RPBE on r2SCAN geometries predicts that K on Pd's site in amorphous Pd80Si20 (mean over sites) (remark: not checked against measurements; a learned potential made the glass; some hops differ from the host atom's; only 1 site gave a value; sites were chosen for an easy hop of the host's atom) has a binding energy to a neighbouring Pd vacancy (positive if they attract) of 0.78 eV.